crystal & system & method & remark & lattice thermal conductivity at 300 K for a defect concentration of 1 × 10²¹ cm⁻³ [W/(m K)] \\
\hline
c-BN & magnesium at an interstitial site, charge-neutral & PBEsol (partly with r2SCAN force constants) + T-matrix and Boltzmann transport & the same calculation in r2SCAN missed its lab check; rough, as it's largely extrapolated to long waves; from a small supercell, whose images affect the defect strongly & 87.3 \\